{"formula": "cerium promethium chloride CePmCl5", "sg": "P21/m, #11", "xc": "r2SCAN+U", "net moment μ_net not counting the promethium 4f electrons [μB per formula unit]": 2, "magnetization excluding the Pm 4f moments [T]": 0.12}